Computed values

formula	space group	system	theory	remark	result
hexagonal GaN	-	vacancy–In complex (V_Ga–In_Ga), charge -2, spin 1/2, about Cs symmetry, nucleus: In with 4 N at 2.07 to 2.17 Å, part of the defect, 2.07 Å from the atom with the most spin	HSE06	the isotropic part lacks core polarization	¹¹⁵In HFC tensor principal value closest to zero -157 MHz; A(¹¹⁵In) principal value (second largest in magnitude) -160 MHz; largest-magnitude principal value of the ¹¹⁵In hyperfine tensor -168 MHz
H diffusion along the coincidence interface of W(001) with TiN(001)	-	lattices matched 8:9 by surface cells, in-plane rotation 45°, TiN lattice strained to fit by -0.2% and -0.2%	PBEsol	the same calculation in r2SCAN missed its lab check; an idealized interface	E_seg relative to the most stable bulk W site (negative = bound) -1.18 eV
non-crystalline In–Ga–Zn oxide with [In]:[Ga]:[Zn] = 2:1:2	-	Ga atom (neighbours O at 1.83, 1.86 and 1.96 Å; nearest metal Ga at 2.72 Å; 2.26 Å from the defect) with the most spin in its sphere at an O vacancy holding one H (charge 0; as H on metal; the missing O was bonded to 2 Ga and 1 Zn; nearest metals Ga at 1.7 Å, Zn at 1.9 Å, Ga at 2.3 Å, Zn at 3.0 Å and In at 3.4 Å)	r2SCAN	not checked against measurements; a learned potential made the glass; it may ionize in a larger cell; this method's Ga and In couplings were 30 to 70% too small in two measured radicals; the isotropic part lacks core polarization; this form is never the stable one in HSE06	Ga-69 isotropic HFCC 2911 MHz; principal value of A(⁶⁹Ga) with the smallest magnitude 2841 MHz; intermediate-magnitude ⁶⁹Ga A-tensor principal component 2842 MHz; ⁶⁹Ga hyperfine principal value (largest in magnitude) 3048 MHz
p(2×2) asymmetric-dimer reconstruction of clean Ge(100)	-	Cl atom (in Cl2P; bonded to P; one of 2 alike) of reacted PCl3 (split into Cl2P (on Ge) and Cl (on Ge)), surface coverage 0.78 nm⁻²	r2SCAN ΔSCF on r2SCAN+rVV10 geometries	not checked against measurements; other products may be lower; less sure, as electrons probably drifted into a level that the hole pulls down	chemical shift ΔEb of the chlorine 2p3/2 binding energy relative to chlorine bonded to phosphorus in PCl3 vapour -2.19 eV; screening contribution to the Cl 2p3/2 binding energy shift with respect to Cl bound to P in gaseous PCl3 -2.06 eV
ZrO2(-111) (monoclinic, hydroxylated, bridging OH at 4.5 nm⁻²)	-	surface Zr atom (bonded to 5 O, and to O of the adsorbate; 1.2 Å below the adsorbate-free surface's top heavy atom) beside intact adsorbed CF3COOH, surface coverage 0.75 nm⁻²	HSE06 ΔSCF on r2SCAN+rVV10 geometries	its lab check passed, but had no case like this; its calibration, in a metal, may not carry over; at best metastable, as a reacted form is lower; a bond of the surface opens; less sure for a transition metal in a compound	binding energy Eb of the zirconium 3d5/2 level with respect to the vacuum level of the surface without adsorbates (calibrated to one measured line) 186.48 eV
Ga-Zn-O in the amorphous phase (Ga:Zn at. ratio 2:1)	-	O atom (neighbours Ga at 1.84 Å (which has 4 O), Ga at 1.88 Å (4 O), Ga at 1.92 Å (5 O); 1.85 Å from the defect) at an O vacancy (charge +2; the missing O was bonded to 2 Ga and 1 Zn; nearest metals Ga at 1.9 Å, Ga at 2.2 Å, Zn at 2.5 Å, Ga at 3.4 Å and Ga at 3.5 Å)	r2SCAN with a full core hole	such values missed their lab check; a learned potential made the glass	ΔE_onset (O K-edge XAS, relative to the same atom without the defect) 0.34 eV; centre-of-gravity shift of the O K-edge absorption spectrum with respect to the same atom in the defect-free cell -0.12 eV
the reaction MoO2(acac)2* → MoO2(CH3C(O)CHC(CH2)O)(acac)* + H* on Mo(321) precovered with 7.8 O per nm²	-	1.67 nm² cell, acac: acetylacetonate	harmonic transition-state theory on rev-vdW-DF2	this method missed its lab check on clean surfaces' barriers; may be too fast, as any rise to the separated fragments isn't counted	log10 kf(200 °C) in s⁻¹ 8.4; log10 kf(300 °C) in s⁻¹ 8.8; log10 kf(400 °C) in s⁻¹ 9.1; base-10 logarithm of the reaction probability per incident gas molecule at 300 °C, if not blocked by the layer 0.0
gaseous [GaF3]2	-	name: gallium trifluoride dimer	binary-encounter-Bethe (BEB) theory on G0W0 levels//ωB97X-D3(BJ)	not checked against measurements	total ionisation cross section σ_ion for 20 eV electrons 1.37 Å²; total ionisation cross section σ_ion for 30 eV electrons 4.71 Å²; total ionisation cross section σ_ion for 50 eV electrons 8.76 Å²; total ionisation cross section σ_ion for 70 eV electrons 10.6 Å²; total ionisation cross section σ_ion for 100 eV electrons 11.7 Å²; total ionisation cross section σ_ion for 200 eV electrons 11.2 Å²
S vacancy plus Cl close to the interface between amorphous HfO2 and a WS2 monolayer	-	distance to interface 1 = 1.5 Å, in 1L-WS2	TASK	one site in one model; one charge is only metastable; includes a wider rearrangement of the stack; its depth differs with its charge; the same calculation in HSE06 missed its lab check	ε(-2/-3) − E_VBM (monolayer WS2) 2.07 eV
non-crystalline In–Ga–Zn oxide with [In]:[Ga]:[Zn] = 2:3:1	-	H atom (neighbours Zn at 1.64 Å (which has 3 O), Zn at 1.66 Å (3 O); nearest O at 2.48 and 2.77 Å) at an O vacancy holding one H (charge -1; as H on metal; the missing O was bonded to 1 In, 1 Ga and 2 Zn; nearest metals Zn at 1.8 Å, Zn at 1.9 Å, Ga at 2.1 Å, In at 2.4 Å and In at 3.4 Å)	HSE06 on r2SCAN geometries	such values missed their lab check, which had only other elements; a learned potential made the glass; metals trap two of the electrons, and in HSE06 such forms are almost never as stable as charge +1; the sign means little, as η is near 1	C_Q (e²qQ/h) of ²H -0.045 MHz; asymmetry parameter η of the electric field gradient tensor 0.90
wurtzite AlN	-	H–Li complex (H_i–Li_Al), charge +1, spin 1, about Cs symmetry, nucleus: N with 3 Al at 1.85 to 1.86 Å and 1 Li at 1.90 Å, 3.37 Å from the atom with the most spin	HSE06	the ground state is unsure	isotropic ¹⁴N hfcc 1.67 MHz; ¹⁴N dipolar HFCC A_dip (A∥ = A_iso + 2A_dip) 1.01 MHz; ¹⁴N NQCC -0.20 MHz; ηQ 0.35; net spin within the atom's Voronoi cell 0.057 electrons; net s-electron spin within the atom's projector augmented-wave sphere 0.002 electrons
atom of ruthenium in place of silicon at the coincidence boundary between Si-terminated (111) CoSi2 and Ta-terminated (0001) TaN of the WC structure type	-	area per solute 0.86 nm², supercell with 7:12 surface cells, rotation angle 10.9°, in-plane strains in TaN of -2.2% and -2.2%	RPBE	not checked against measurements; an idealized interface, with no sites tried inside the TaN; may depend strongly on the coverage; the solute relaxes over 1 Å off that site	energy of the solute at its most stable segregation site minus that on a substitutional site in bulk CoSi2 -1.08 eV
normal spinel MgAl2O4	-	Al-site Cd (Cd_Al), μi = μi(pure element) for every species	r2SCAN with HSE06 band edges	not converged with the cell's size; not checked against measurements	formation energy with the Fermi level at midgap 6.40 eV; energetically most favorable charge state, Fermi level halfway between VBM and CBM -1 e
beta-Ga2O3	-	vacancy–Ca complex (V_O–Ca_Ga), Ga site with 6 O neighbours at a mean 2.00 Å and O site with 3 Ga neighbours at a mean 1.87 Å, magnetic moment 1 μ_B at q = 0 and 0 μ_B at q = -1, metastable configuration at q = 0	HISS	one charge is never the lowest (negative U); such values missed their lab check	0 K emission peak width (FWHM) for capture of a CBM electron by the 0 charge state 0.56 eV
Ag adatom on Al(100)	-	-	r2SCAN+rVV10	-	energy change for site exchange with a surface atom 0.338 eV
MoP	P-6m2	dissolved Mn, rich limits set by the pure elements or spontaneous vacancies, ignoring other compounds	r2SCAN	this method missed its lab check	equilibrium Ea for Mo-vacancy-assisted diffusion from the ground-state site, Mo-rich 6.04 eV; Q (V_Mo mechanism, equilibrium, P-rich, from the most stable site) 4.63 eV
HF-induced Si–O bond scission in Si(CH3)F2–OSiH3 (low-k OSG cluster model) in water	-	extra explicit waters: 3, etchant: 1 M, mechanism: associative	ωB97M-V/SMD//B3LYP-D4	this method missed its lab check; the change with temperature is unreliable	ΔG‡ at 80 °C (maximum rise in G from the reactants or any prior minimum) 62.4 kJ mol⁻¹; decadic logarithm of the Eyring–Polanyi rate per bond in s⁻¹ at 80 °C with etchant at 1 mol dm⁻³ 3.6
non-crystalline In–Ga–Zn oxide with [In]:[Ga]:[Zn] = 10:1:1	-	H atom (of a hydroxyl; nearest O at 0.987 and 1.74 Å; its O has In at 2.12 Å (which has 5 O), Zn at 2.17 Å (4 O), In at 2.35 Å (6 O)) at interstitial H (charge -1; as a hydroxyl; nearest metals In at 2.3 Å, Zn at 2.4 Å, In at 2.5 Å, In at 2.7 Å and In at 2.9 Å)	LAK on r2SCAN geometries	such values missed their lab check, which had only other elements; a learned potential made the glass; it may ionize in a larger cell; metals trap two of the electrons, and in HSE06 such forms are almost never as stable as charge +1; includes a lasting rearrangement of the glass	C_Q (e²qQ/h) of ²H 0.223 MHz; asymmetry parameter η of the electric field gradient tensor 0.01
SiH2Cl* on Co/Si-terminated CoSi(100) bearing 1.3 pre-adsorbed N,N′-diisopropylacetamidinate (iPr-amd) ligands per nm²	-	1.56 nm² cell, iPr-amd: N,N'-diisopropylacetamidinate	rev-vdW-DF2	this method missed its lab check on clean surfaces; the clean surface's cell may differ in width	change in adsorption energy relative to the clean surface (positive = weaker binding) -0.19 eV
H/RuAl(100) (adatom, Al-terminated surface, preadsorbed CO at 11.2 nm⁻²)	-	lateral cell area: 1.07 nm²	rev-vdW-DF2	this method missed its lab check on clean surfaces; an adsorbed state may be short-lived	reaction energy of formation from gaseous H2 -0.19 eV; change in adsorption energy relative to the clean surface (positive = weaker binding) 0.00 eV
non-crystalline In–Ga–Zn oxide with [In]:[Ga]:[Zn] = 1:4:1	-	O atom (bonded to 3 Ga; 3.56 Å from the defect) at interstitial H (charge -1; as a hydroxyl; nearest metals Ga at 2.3 Å, Ga at 2.5 Å, Ga at 2.5 Å, Ga at 2.6 Å and Ga at 2.7 Å)	r2SCAN	not checked against measurements; a learned potential made the glass; it may ionize in a larger cell; metals trap two of the electrons, and in HSE06 such forms are almost never as stable as charge +1; without the cell's charged background, about 0.2 eV higher per unit of positive charge; with the core hole its sign may differ	initial-state chemical shift of the O 1s binding energy from its mean in the defect-free film 0.08 eV; defect-induced initial-state shift in the O 1s binding energy of the same atom 0.11 eV
O vacancy near an interface of the ZrO2/SiO2/Si(001) stack	-	0.4 Å on the a-SiO2 side of interface 3, the second one between SiO2 and ZrO2, at a site bonded to 1 Si + 2 Zr	TASK	one site in one model; one charge is only metastable; not converged with the cell's size; the same calculation in HSE06 missed its lab check	energy of the +1/0 charge transition level above the valence-band maximum of silicon -1.19 eV
clean zincblende ZnS(110)	-	etch step (*F)(*S)(*SH)ZnF → the surface without it + ZnF2(g) (ZnF2 leaving; once the site has reacted with 2 HF), A = 1.22 nm² per surface cell	rev-vdW-DF2//r2SCAN+rVV10	not checked against measurements; no saddle was found	Ea 1.23 eV
vapor-phase conversion of PtF6 to Pt(N(CH3)2)F5 by ligand exchange with SiH3N(CH3)2 (byproduct SiH3F)	-	-	r2SCAN-D4//ωB97X-D3(BJ)	not checked against measurements; spin-contaminated; a species has a lower, rearranged form; strong spin-orbit coupling is left out	enthalpy of reaction at 298 K -354.1 kJ mol⁻¹